{"compound": "MFM capacitor at V = 0 (film: Pca21 Hf0.5Zr0.5O2 (001), both electrodes: Mo (110))", "system": "8 cation planes thick, ordered alloy, bcc Mo strained to fit the film, abrupt single-domain model, polarization counted from cubic fluorite, polarized from bottom to top, with one added H atom in the bottom electrode, one per 79 Å², neutral cell", "method": "r²SCAN+rVV10", "remark": "not checked against measurements", "uncorrected formation energy of the extra H referenced to H2 at 0 K [eV]": 0.06, "Bader electron transfer ΔN (defect → bottom-electrode atoms)": -0.45, "Bader electron transfer from the defect to the top electrode atoms": 0.00, "Bader charge of the added H [e]": -0.47, "depth of the added H past the electrode's first metal plane [Å]": 0.95}